HSE06+D3(BJ) run on monoclinic Ge2SnSSe5 in Cm finished: calculated smallest direct gap = 1.302 eV
HSE06 run on monoclinic Co3Ru7Mo2 in Pm, +4.5% shear strain between [100] and [010] finished: density of states within about 0.4 eV of the Fermi level = 0.561 states/eV per atom, spin polarisation near the Fermi level = -4.03 %, largest spin moment on one atom = 2.067 μB
r²SCAN run on trigonal Ta2Ba3NaO9 in P-3m1, +3.6% shear strain between [1-100] and [11-20] finished: mean distance to the nearest neighbour = 2.162 Å, shortest distance from Na to its first shell of neighbours = 2.236 Å, longest distance from Na to its first shell of neighbours = 2.307 Å
SevenNet-l3i5 (machine-learned potential) run on trigonal BiSn2Au6Ni3 in P3m1 finished: volume = 19.2 Å³ per atom
MACE-MPA-0+D3(BJ) (machine-learned potential) run on tetragonal ordered HgS0.25Se0.5Te0.25 in P-4m2 finished: formation energy = -0.16 eV per atom
HSE06+D3(BJ) run on triclinic C4H6O2Se2 in P-1, on the lattice of C4H6O2S2 finished: calculated smallest direct gap = 2.748 eV
rev-vdW-DF2 run on N2Se3O2 in C2/c (remark: doubtful) finished: density of states within about 0.4 eV of the Fermi level = 0.119 states/eV per atom
MACE-MPA-0 (machine-learned potential) run on tetragonal MgGdAsO in P4/nmm finished: shear modulus (Hill average) = 28.31 GPa, Young's modulus (Hill average) = 75.14 GPa, elastic constant C11 = 135.0 GPa, elastic constant C12 = 53.49 GPa, elastic constant C13 = 41.73 GPa, elastic constant C33 = 112.7 GPa